zinc-blende Si0.5Ge0.5, substitutional gold on the silicon site, atomically ordered alloy, net magnetization 0 μB/cell (q = -1), 1 μB/cell (q = -2) / HISS + one-dimensional multiphonon theory with HSE06 coupling (remark: the spin is unsure; the same atoms are lower as another defect; such values missed their lab check badly, and real capture can be far faster) / σn (direct multiphonon, 300 K, q = -1): 1.9e-17 cm²
β-Si3N4, complex formed by substitutional aluminum on the silicon site and a silicon-on-nitrogen antisite, N site with 3 Si ligands, mean bond length 1.74 Å, net spin moment 1 μB when the charge is -1 and 0 μB when it is -2 / DD-r2SCAN + one-dimensional multiphonon theory with HSE06 coupling (remark: one charge is never the lowest (negative U); the pair isn't bound at some charges; depends on where the coupling is taken; such values missed their lab check badly, and real capture can be far faster) / σn (direct multiphonon, 300 K, q = -1): 1.5e-23 cm²
c-In2O3, indium–oxygen divacancy, In site with 6 O ligands, mean bond length 2.19 Å, net spin moment 1 μB when the charge is 0 and 0 μB when it is -1 / DD-r2SCAN + one-dimensional multiphonon theory with HSE06 coupling (remark: one charge is never the lowest (negative U); the host also self-traps holes; from an extrapolated curve; such values missed their lab check badly, and real capture can be far faster) / hole-capture cross section of the -1 charge state at 300 K, direct multiphonon process: 1.3e-15 cm²
diamond (C), substitutional gold, total spin moment of 1 μB in the +2 charge state and 2 μB in the +1 charge state / DD-r2SCAN + one-dimensional multiphonon theory with HSE06 coupling (remark: the spin is unsure; from an extrapolated curve; other routes probably dominate; such values missed their lab check badly, and real capture can be far faster) / hole-capture cross section of the +1 charge state at 300 K, direct multiphonon process: 1.5e-21 cm²
monoclinic InGaZnO4 (P2/m), complex formed by a gallium-on-zinc antisite and substitutional tungsten on the indium site, cation-ordered structure, In site coordinated by 6 O, average distance 2.19 Å, total magnetic moment 1 μB for q = +3 and 2 μB for q = +2 / r2SCAN + one-dimensional multiphonon theory with HSE06 coupling (remark: the pair isn't bound at some charges; from an extrapolated curve; such values missed their lab check badly, and real capture can be far faster) / σn (direct multiphonon, 300 K, q = +3): 1.9e-14 cm²
zinc-blende GaP (F-43m), interstitial P, net spin 0 μB at charge +1 and 1 μB at charge 0, in a metastable form at charge 0 / r2SCAN + one-dimensional multiphonon theory with HSE06 coupling (remark: the carrier changes its orbital on the way; such values missed their lab check badly, and real capture can be far faster) / hole-capture cross section of the 0 charge state at 300 K, direct multiphonon process: 6.6e-22 cm²
rutile TiO2 (P42/mnm), Fe on Ti's site, net spin 4 μB at charge 0 and 5 μB at charge -1 / DD-r2SCAN + one-dimensional multiphonon theory with HSE06 coupling (remark: depends on the cell's size; from an extrapolated curve; such values missed their lab check badly, and real capture can be far faster) / σn (direct multiphonon, 300 K, q = 0): 3e-21 cm²
diamond-cubic Ge (Fd-3m), Ga on Ge's site next to In on Ge's site, net spin 1 μB at charge -1 and 0 μB at charge -2 / HISS + one-dimensional multiphonon theory with HSE06 coupling (remark: the pair isn't bound at some charges; from an extrapolated curve; other routes probably dominate; such values missed their lab check badly, and real capture can be far faster) / hole-capture cross section of the -2 charge state at 300 K, direct multiphonon process: 1.1e-16 cm²
Si, complex formed by substitutional zinc and carbon at an interstitial site, M_tot = 0 μ_B at q = 0, M_tot = 1 μ_B at q = -1, metastable state at q = 0 / HISS + one-dimensional multiphonon theory with HSE06 coupling (remark: the same atoms are lower as another defect; other routes probably dominate; such values missed their lab check badly, and real capture can be far faster) / hole-capture cross section of the -1 charge state at 300 K, direct multiphonon process: 1.2e-23 cm²
tetragonal SrTiO3 (I4/mcm), substitutional rhodium on the titanium site, total spin moment of 2 μB in the +1 charge state and 1 μB in the 0 charge state / HISS + one-dimensional multiphonon theory with HSE06 coupling (remark: depends on the cell's size; may include a distortion of the host itself; from an extrapolated curve; near or past the s-wave limit, so it only shows fast capture; such values missed their lab check badly, and real capture can be far faster) / hole-capture cross section of the 0 charge state at 300 K, direct multiphonon process: 1.9e-14 cm²
4H-SiC, complex formed by substitutional chlorine on the carbon site and a vacant silicon site, C_h–Si_k site pair, total magnetization 1 μ_B (q = 0) and 0 μ_B (q = -1) / HSE06 + one-dimensional multiphonon theory (remark: the carrier changes its orbital on the way; other routes probably dominate; such values missed their lab check badly, and real capture can be far faster) / σn (direct multiphonon, 300 K, q = 0): 1.4e-18 cm² / σn (direct multiphonon, 150 K, q = 0): 1.2e-18 cm² / σn (direct multiphonon, 450 K, q = 0): 2.4e-18 cm² / Cn (300 K, direct multiphonon capture, defect charge q = 0 before capture): 2.7e-11 cm³/s / thermal activation energy of σn near 300 K, electron capture at q = 0: 0.02 eV
monoclinic ZrO2 (P21/c), vanadium (V, which isn't a vacancy) on Zr's site, net spin 0 μB at charge +1 and 1 μB at charge 0 / HSE06 + one-dimensional multiphonon theory (remark: from an extrapolated curve; other routes probably dominate; such values missed their lab check badly, and real capture can be far faster) / σn (direct multiphonon, 300 K, q = +1): 2.3e-24 cm² / σn (direct multiphonon, 450 K, q = +1): 2.4e-23 cm² / Cn (300 K, direct multiphonon capture, defect charge q = +1 before capture): 1.5e-17 cm³/s / thermal activation energy of σn near 300 K, electron capture at q = +1: 0.12 eV
InP, substitutional arsenic on the indium site, total spin moment of 1 μB in the +1 charge state and 0 μB in the 0 charge state / r2SCAN + one-dimensional multiphonon theory with HSE06 coupling (remark: other routes probably dominate; such values missed their lab check badly, and real capture can be far faster) / hole-capture cross section of the 0 charge state at 300 K, direct multiphonon process: 1.6e-21 cm²
AlN, complex formed by substitutional germanium on the aluminum site and a vacant nitrogen site, total spin moment of 0 μB in the +2 charge state and 1 μB in the +1 charge state / HISS + one-dimensional multiphonon theory with HSE06 coupling (remark: from an extrapolated curve; other routes probably dominate; such values missed their lab check badly, and real capture can be far faster) / σn (direct multiphonon, 300 K, q = +2): 6.4e-22 cm²
2H-WS2 (P63/mmc), vacant sulfur site, total spin moment of 0 μB in the 0 charge state and 1 μB in the -1 charge state / HSE06 + one-dimensional multiphonon theory (remark: from an extrapolated curve; other routes probably dominate; such values missed their lab check badly, and real capture can be far faster) / σn (direct multiphonon, 300 K, q = 0): 1.2e-18 cm² / σn (direct multiphonon, 150 K, q = 0): 2.1e-20 cm² / σn (direct multiphonon, 450 K, q = 0): 9.6e-18 cm² / Cn (300 K, direct multiphonon capture, defect charge q = 0 before capture): 1.9e-11 cm³/s / thermal activation energy of σn near 300 K, electron capture at q = 0: 0.15 eV
monoclinic HfO2 (P21/c), complex formed by substitutional carbon on the oxygen site and substitutional lanthanum on the hafnium site, O site with Hf coordination number 4 and average bond distance 2.20 Å, supercell moment 1 μB for charge -2, 0 μB for charge -3, metastable atomic arrangement for charge -3 / HISS + one-dimensional multiphonon theory with HSE06 coupling (remark: the pair isn't bound at some charges; such values missed their lab check badly, and real capture can be far faster) / σn (direct multiphonon, 300 K, q = -2): 4.6e-21 cm²